Simulation summary

| Compound | Symmetry | Functional | Atomic volume [Å³/atom] |
|---|---|---|---|
| PbZnS2 | P3m1 | optB86b-vdW | 26.0 |
| Al3P2As | P3m1 | PET-MAD-S 1.6 (machine-learned potential) | 21.3 |